Calculated properties

* KNaSb2O6 (R3): r²SCAN formation enthalpy -1.83 eV/atom
* InAlAsSb (R3m): PET-OMat-S (machine-learned potential) formation enthalpy -0.17 eV/atom
* Al3As2Sb (Imm2): PET-OMAD-S (machine-learned potential) formation enthalpy -0.31 eV/atom
* CdNiTiTe4 (R3m): SevenNet-0 (machine-learned potential) (remark: doubtful: it includes the strain energy of another functional's geometry) formation enthalpy -0.36 eV/atom
* CaCdSn2O6 (R3): r²SCAN formation enthalpy -2.10 eV/atom
* Mg3Al2S6 (Pnnm): PET-MAD-S 1.6 (machine-learned potential) formation enthalpy -1.50 eV/atom
* W3TiSi2C6 (P31m): PBEsol formation enthalpy 0.31 eV/atom
* Ti2TaMo3 (Cmmm): PET-OMAD-S (machine-learned potential) formation enthalpy -0.09 eV/atom